Calculated properties

When Li4AgCuAs2 (lithium silver copper arsenide) (R3m) is calculated with PET-OMat-S (machine-learned potential), the lowest zone-center optical phonon frequency (negative if imaginary) is 55.24 1/cm. We ran PBEsol on CsKGe2Br6 (Pm) (uniaxial [100] strain of -1%) and found that its mean atomic volume is 34.4 Å³ per atom. We ran PBE on the Pr-Mn-Pb compound PrMnPb (Pnma) and found that its mean atomic volume is 25.7 Å³ per atom. When SrFe2ZrO6 (strontium iron zirconium oxide) (R32) is calculated with PBE, the mean atomic volume is 11.8 Å³ per atom. When PtSSe (C2) is calculated with GFN1-xTB (tight binding) (remark: doubtful: this method may have relaxed the cell to another structure than the given one), the D(E) averaged from about 0.4 eV below to about 0.4 eV above EF is 0.240 states/eV per atom and the energy relative to the P3m1 ordering is 61.40 meV atom⁻¹. When Ni6BSn2 (P-62m) is calculated with LDA, the mean atomic volume is 11.8 Å³ per atom. We ran BLYP on GeSiO4 (Cmmm) and found that its mean atomic volume is 9.1 Å³ per atom. When HfTiN2Cl2 (Pmm2) is calculated with PBE+D3(BJ), the bulk elastic modulus is 46 GPa.